DFT results

(10-10)-oriented WZ InP surface, 14.2 Å film; r2SCAN meta-GGA; EA: 4.07 eV; vs observed: InP (F-43m): electron affinity = 4.48 eV
ThTe2I2 (C2/m), sheet, 1 layer; r2SCAN+D3(BJ); EA: 3.96 eV
(010)-oriented CdMg4O5 surface (Immm), 4.4 Å film; DFT (PBEsol); EA: 2.95 eV
(11-20)-oriented ZnGaInO4 surface (R3m), 5.0 Å film; DFT (PBEsol); EA: 4.74 eV
Cd2AsPSe6 (R3), isolated sheet, 2 layers; rVV10 (remark: doubtful); EA: 5.10 eV
Sb2Se3 (Pnma), isolated sheet, 1 layer; PBE0@PBE; EA: 3.84 eV; vs observed: Sb2Se3 (Pnma): electron affinity = 4.15 eV
(11-20)-oriented ZnMgO2 surface (P3m1), 6.6 Å film; revPBE; EA: 3.35 eV
(010)-oriented Al3GaAs3Sb surface (Cm), 4.1 Å film; DFT-LDA; EA: 3.98 eV
β-Sn3N4 (P63/m), (0001) surface, 8.6 Å film; PBE+D3(BJ); EA: 5.64 eV
Pt2Se3Te (P3m1), isolated sheet, 1 layer; PBE+D3(BJ) (remark: doubtful); EA: 4.55 eV
PbSnSTe (R3m), (11-20) surface, 8.8 Å film; PW91; EA: 3.67 eV
(11-20)-oriented AlGaP2 surface (P3m1), 5.8 Å film; HSE06@PBE; EA: 4.32 eV
Ga2AlAs3 (Imm2), (100) surface, 8.1 Å film; HSE06@PBE; EA: 3.79 eV
(010)-oriented SiGe3 surface (Imm2), 6.5 Å film, hydrogen-capped; DFT-LDA; EA: 3.75 eV
zinc-blende InSb (F-43m), (110) surface, 7.0 Å film; DFT (PBEsol); EA: 4.28 eV; vs observed: electron affinity = 4.59 eV (single crystal, (110) face, photoelectric threshold minus gap)
SnO (Pmn2_1), isolated sheet, 4 layers; r2SCAN+rVV10; EA: 3.31 eV; vs observed: SnO (P4/nmm): electron affinity = 3.8 eV (printed film about 4 nm thick, UPS)